First-principles data

r2SCAN predicts that Na2YAgI2Br4 (P1) (remark: doubtful: the cell and its end members may not have kept one structure) has an energy of mixing from Na2YAgI6 and Na2YAgBr6 in the R3 structure of 0.358 meV/atom.